C32H28Cl4CuN6O2 (No. 2) by HSE => calculated band gap 3.26 eV
Co2TaTe3 (No. 11) by r2SCAN+rVV10 => calculated band gap 0.00 eV
Cs2ZnHfS4 (Fddd) by HSE => calculated band gap 4.24 eV
V2Fe3Al3 (No. 71) by r²SCAN => calculated band gap 0.00 eV
Ag5CuSe4 (No. 71) by HSE => calculated band gap 0.00 eV
AgPdInF6 (No. 102) by HSE => calculated band gap 2.92 eV
Na2LuMoO4(PO4) (No. 73) by HSE => calculated band gap 5.72 eV
LaMg3As3 (No. 194) by HSE => calculated band gap 1.30 eV
KCu(CO3)F (No. 26) by HSE => calculated band gap 3.72 eV
Cs2KCrCl6 (No. 225) by HSE => calculated band gap 4.29 eV
GdLuS3 (No. 63) by HSE => calculated band gap 1.43 eV
BaMg2ZnSe4 (Cmcm) by HSE => calculated band gap 2.68 eV